Computed values

Task: estimate the the study of doping limits (r2SCAN+rVV10, against HSE06's band edges) result for Be2CaP2 in No. 164.
Answer: p-type doping limit above the valence-band top -0.84 eV and n-type doping limit below the conduction-band bottom -0.28 eV

Task: estimate the DFT-r2SCAN result for Tl3AsSe4 in R3m.
Answer: density 6.96 g/cm³, energy above competing phases 15 meV/atom and cohesive energy 2.74 eV/atom

Q: What does r2SCAN+rVV10 give for Ir3YB2(11-21) in No. 191?
A: The surface energy is 2.36 J/m2.

Task: estimate the DFT-r2SCAN result for TbAsS in No. 64.
Answer: volume 20.9 Å³/atom

Q: What does PBE give for Pd/Rh/Ag(111) (ε = −1.5%)?
A: The d-band centre is -1.95 eV, the lowest exchange energy with the second layer is -0.12 eV, the height of OH above the scaling line is -0.12 eV and the overpotential of oxygen reduction is 1.23 V.

Task: estimate the DFT-r2SCAN result for MgIr2Se4 in Fd-3m.
Answer: net moment 0.00 μB/atom

Task: estimate the HSE06+D3 result for Zn2P2Se6 in No. 148.
Answer: computed band gap 2.37 eV

Q: What does PBE-D4 give for Zn(aminopyrazine)(pyrazine)SiF6 at +0.6% strain?
A: The free diameter at the neck is 3.15 Å and the binding of Xe is 35.1 kJ/mol.